Computed values

BiGa7Al24N32 [Cm] was studied in HSE06 with spin-orbit coupling, where its proportion of Rashba-type spin texture at the CB edge calculated with HSE06 equals 64 %, its fraction of the CBM spin texture along a single axis (HSE06) equals 98 %, its overall weight of one spin axis in the CB-edge spin texture with the HSE06 hybrid functional equals 63 %, its valley splitting energy at the top of the valence band with the HSE06 hybrid functional equals 0.000 meV and its offset of the smallest direct gap above the band gap from the HSE06 hybrid functional with spin-orbit interaction equals 0.05 eV.
HfSnO4 [Cmmm] was studied in HSE06 with spin-orbit coupling, where its proportion of Rashba-type spin texture at the CB edge calculated with HSE06 equals 0.00 %, its valley splitting energy at the top of the valence band with the HSE06 hybrid functional equals 0.000 meV and its offset of the smallest direct gap above the band gap from the HSE06 hybrid functional with spin-orbit interaction equals 0.00 eV.
Within HSE06 with spin-orbit coupling, Hf7TiSn8O32 [Fmmm] is found to have a proportion of Rashba-type spin texture at the CB edge calculated with HSE06 of 0.00 %, a valley splitting energy at the top of the valence band with the HSE06 hybrid functional of 0.000 meV and an offset of the smallest direct gap above the band gap from the HSE06 hybrid functional with spin-orbit interaction of 0.00 eV.